r2SCAN+rVV10 with HSE06 band edges gives V<sub>3</sub>Sn (110) (Pm-3n) deposited on Bi<sub>12</sub>GeO<sub>20</sub> (110) (I23) (remark: this method failed a lab check: a barrier's change between two metals on one substrate) an electron barrier of 0.738 eV and a hole barrier of 2.63 eV. r2SCAN+rVV10 with HSE06 band edges gives the LiZnP (110) (F-43m)/BaTiO<sub>3</sub> (110) (P4mm) heterojunction a valence offset (film less substrate) of 3.11 eV and a conduction offset (film less substrate) of 1.68 eV. r2SCAN+rVV10 with HSE06 band edges gives Sb<sub>2</sub>Te (0001) (P-3m1) deposited on ZnS (110) (F-43m) (remark: this method failed a lab check: a barrier's change between two metals on one substrate) an electron barrier of 1.57 eV and a hole barrier of 1.84 eV. r2SCAN with HSE06 band edges predicts that Hf<sub>3</sub>Ba deposited on a-ZrO<sub>2</sub> (remark: a learned potential made the glass; doubtful) has a hole barrier of 4.34 eV. r2SCAN+rVV10 gives Im-3m V(100) on Pm-3m NdB6(111) a work of separation of 2.98 J/m², a shortest distance across of 2.04 Å and a contact potential of -0.273 eV. r2SCAN predicts that SrS<sub>3</sub> [P-42<sub>1</sub>m] has a shear modulus of 26 GPa and a Young's modulus of 64 GPa. r2SCAN+rVV10 gives Fm-3m Co2FeAl(110) on P63/mmc CrSb(10-10) a work of separation of 2.82 J/m², a shortest distance across of 2.45 Å and a contact potential of -0.204 eV. r2SCAN gives cubic FeVSb (treated as non-magnetic) a volume of 15.9 Å³/atom. r2SCAN gives hcp Y [P6<sub>3</sub>/mmc] a work of adhesion to MgO(001) by r2SCAN of 0.69 J/m², an energy of the interface with MgO(001) by r2SCAN of 1.50 J/m² and a wetting ratio with MgO(001) by r2SCAN of 0.32. r2SCAN+rVV10 gives RuAl (110) (Pm-3m)/Sr<sub>2</sub>GeSe<sub>4</sub> (010) (Ama2) a shortest distance across of 2.43 Å and an interface dipole of 1.73 eV. r2SCAN+rVV10 with HSE06 band edges gives monolayer PtTe2 on Cu(110) (remark: this method failed a lab check: a barrier's change between two contacts, against spectra) an electron barrier of 0.700 eV and a hole barrier of -0.0493 eV. r2SCAN+rVV10 with HSE06 band edges predicts that F-43m AlP(110) on Cmcm La3TaO7(001) has a valence offset (film less substrate) of 2.59 eV and a conduction offset (film less substrate) of -0.0755 eV.